Computed values

| compound | space group | case | theory | result |
|---|---|---|---|---|
| C6Hf2NbTi3 | C2/m, no. 12 | - | MACE-MPA-0 (machine-learned potential) | G_VRH 189.7 GPa; Young's modulus (Voigt–Reuss–Hill average) 458.4 GPa; isotropic Poisson ratio (VRH) 0.208; polycrystalline P-wave velocity 7.921 km s⁻¹; isotropic aggregate V_S 4.809 km s⁻¹; Debye temperature Θ_D from the average sound velocity 706.5 K |
| 3R-MoS2 | R3m, no. 160 | at p = 2 GPa | PBE0@PBE | calculated direct band gap 2.988 eV |
| GeHfSiTe8Zr | - | two-dimensional structure, uniaxially strained by -1% along a shortest lattice vector | HSE06@PBE | calculated direct band gap 1.299 eV |
| HfWTi2O8 | Cm | +4.5% uniaxial strain along [010] | DFT (LDA) | DOS near E_F (about ±0.4 eV) 0.300 states/eV per atom; strain-induced change in total energy 24.41 meV atom⁻¹; uniaxial stress (+ tensile, − compressive) 14.02 GPa |